First-principles data

compound  symmetry  case  functional  remark  result
2H-WSe2  P63/mmc  +3.6% biaxial strain in the (0001) plane  GFN1-xTB (tight binding)  -  strain energy 28.83 meV per atom; ⟨σ$_∥$⟩ (tension positive) 6.442 GPa
Y3CdAlS7  P63  +1.5% biaxial strain in the (0001) plane  PET-MAD-S 1.6 (machine-learned potential)  -  strain energy 2.670 meV per atom; ⟨σ$_∥$⟩ (tension positive) 1.302 GPa
trigonal Ga$_2$InN$_3$  P3m1  -1.2% axial strain in the [1$\bar{1}$00] direction  MACE-MPA-0 (machine-learned potential)  -  strain energy 1.145 meV per atom; σ$_{uniaxial}$ (tensile > 0) -2.350 GPa
C54-TiSi$_2$  -  uniaxial strain ∥ [010]: +2.4%, transverse dimensions constant  PET-MAD-S 1.6 (machine-learned potential)  -  strain energy 6.212 meV per atom; σ$_{uniaxial}$ (tensile > 0) 5.719 GPa
monoclinic Al$_2$Ga$_4$P$_5$Sb  Cm  (010) in-plane biaxial strain of -1.6%  GFN1-xTB (tight binding)  -  strain energy 5.123 meV per atom; ⟨σ$_∥$⟩ (tension positive) -2.271 GPa
monoclinic Ti$_2$HfSiO$_8$  Pm  +1.5% axial strain in the [010] direction  DFT-LDA  -  strain energy 2.605 meV per atom; σ$_{uniaxial}$ (tensile > 0) 5.543 GPa
rhombohedral Zn$_7$Nb$_6$  R$\bar{3}$m  (0001) in-plane biaxial strain of -3%  SevenNet-0 (machine-learned potential)  -  strain energy 14.73 meV per atom; ⟨σ$_∥$⟩ (tension positive) -5.218 GPa
monoclinic ordered Zr$_{0.5}$Ti$_{0.5}$Si$_{0.5}$Ge$_{0.5}$  Pm  +1.6% axial strain in the [010] direction  SevenNet-l3i5 (machine-learned potential)  -  strain energy 1.498 meV per atom; σ$_{uniaxial}$ (tensile > 0) 1.737 GPa
tetragonal ordered Hf$_{0.25}$Zr$_{0.75}$O$_2$  I$\bar{4}$2m  (110) in-plane biaxial strain of -1.6%  DFT (PBE)  -  strain energy 5.124 meV per atom; ⟨σ$_∥$⟩ (tension positive) -4.385 GPa
Ga6AsSb5  Cm  +0.75% shear strain between [001] and [010]  DFT (PBE)  -  strain energy 0.098 meV per atom; shear stress component 0.152 GPa
Mg6SnS4Te3  Immm  +0.5% biaxial strain in the (001) plane  DFT (PBEsol)  -  strain energy 0.405 meV per atom; ⟨σ$_∥$⟩ (tension positive) 0.611 GPa
cubic CaSO$_4$  F$\bar{4}$3m  -1% axial strain in the [111] direction  DFT (PBE)  -  strain energy 0.216 meV per atom; σ$_{uniaxial}$ (tensile > 0) -0.234 GPa
TaNbCo4  R-3m  +1.5% biaxial strain in the (0001) plane  MACE-MPA-0 (machine-learned potential)  -  strain energy 5.813 meV per atom; ⟨σ$_∥$⟩ (tension positive) 4.793 GPa
beta-Ge$_3$N$_4$  P6$_3$/m  +2.4% axial strain in the [0001] direction  DFT (PBEsol)  doubtful: it includes the strain energy of another functional's geometry  strain energy 4.432 meV per atom
rhombohedral ordered Sn$_{0.25}$Si$_{0.75}$  R3m  -1.5% axial strain in the [0001] direction  SCAN  -  strain energy 2.667 meV per atom; σ$_{uniaxial}$ (tensile > 0) -2.404 GPa
monoclinic Pb$_6$SSe$_3$Te$_2$  Pm  -3% axial strain in the [001] direction  DFT (PBEsol)  -  strain energy 3.653 meV per atom; σ$_{uniaxial}$ (tensile > 0) -1.274 GPa
VAsBr  -  sheet, +2% biaxial strain in its plane  SevenNet-0 (machine-learned potential)  -  strain energy 7.447 meV per atom; mean in-plane stress (σ$_{xx}$ + σ$_{yy}$)/2 (negative in compression) 1.833 N/m
MgCd5S3Se3  P3m1  -0.5% biaxial strain in the (0001) plane  PET-OMAD-S (machine-learned potential)  -  strain energy 0.354 meV per atom; ⟨σ$_∥$⟩ (tension positive) -0.436 GPa
rhombohedral VTiO$_3$  R3c  (11$\bar{2}$0) in-plane biaxial strain of -0.8%  PET-OMat-S+D3(BJ) (machine-learned potential)  -  strain energy 1.057 meV per atom; ⟨σ$_∥$⟩ (tension positive) -2.030 GPa
monoclinic ordered Ba$_{0.5}$Sr$_{0.5}$P$_2$O$_6$  P2/m  strained +2.25% in shear between [100] and [010]  optB88-vdW  -  strain energy 2.162 meV per atom; shear stress component 2.633 GPa
fluorite-type ScH$_2$  Fm$\bar{3}$m  (001) in-plane biaxial strain of +1%  PET-OMAD-S (machine-learned potential)  -  strain energy 0.904 meV per atom; ⟨σ$_∥$⟩ (tension positive) 1.607 GPa
Cs2SrV4O12  P4/mmm  +3% uniaxial strain along [001]  MACE-MPA-0+D3(BJ) (machine-learned potential)  -  strain energy 3.145 meV per atom; σ$_{uniaxial}$ (tensile > 0) 1.725 GPa
rhombohedral ordered In$_{0.5}$Ga$_{0.5}$AlO$_3$  R3  (0001) in-plane biaxial strain of -1.5%  DFT (PBEsol)  -  strain energy 6.888 meV per atom; ⟨σ$_∥$⟩ (tension positive) -7.285 GPa
cubic Sn$_3$Na  Pm$\bar{3}$m  uniaxial strain ∥ [001]: +2.4%, transverse dimensions constant  MACE-MPA-0 (machine-learned potential)  -  strain energy 2.537 meV per atom; σ$_{uniaxial}$ (tensile > 0) 1.237 GPa
trigonal ordered InTe$_{0.25}$Se$_{0.25}$S$_{0.5}$  P3m1  (0001) in-plane biaxial strain of -3%  PBE+D3(BJ)  -  strain energy 13.05 meV per atom; ⟨σ$_∥$⟩ (tension positive) -2.516 GPa
monoclinic Ag$_2$CO$_3$  -  -1.6% axial strain in the [010] direction  r2SCAN meta-GGA  -  strain energy 1.036 meV per atom; σ$_{uniaxial}$ (tensile > 0) -1.525 GPa
rhombohedral ordered Si$_{0.5}$Ge$_{0.5}$  R$\bar{3}$m  (0001) in-plane biaxial strain of -1%  GFN1-xTB (tight binding)  -  strain energy 2.393 meV per atom; ⟨σ$_∥$⟩ (tension positive) -1.614 GPa
zinc-blende CdS  F-43m  +1.5% biaxial strain in the (111) plane, other dimensions held  DFT (PBEsol)  -  strain energy 4.023 meV per atom; ⟨σ$_∥$⟩ (tension positive) 1.997 GPa
Ruddlesden-Popper MoSr$_2$O$_4$  -  +2.4% axial strain in the [100] direction  PET-OMat-S (machine-learned potential)  -  strain energy 0.838 meV per atom; σ$_{uniaxial}$ (tensile > 0) 1.209 GPa
zinc-blende GeC  -  (001)-plane biaxial strain: +2%, cell clamped out of plane  DFT (PBE)  -  strain energy 11.85 meV per atom; ⟨σ$_∥$⟩ (tension positive) 7.534 GPa
monoclinic SnZnO$_3$  C2/m  strained +1.5% in shear between [100] and [010]  DFT (PBE)  -  strain energy 0.569 meV per atom; shear stress component 0.950 GPa
rhombohedral CrNb$_2$Hf$_2$N$_5$  R3m  (0001) in-plane biaxial strain of -3%  SevenNet-0 (machine-learned potential)  -  strain energy 14.47 meV per atom; ⟨σ$_∥$⟩ (tension positive) -6.913 GPa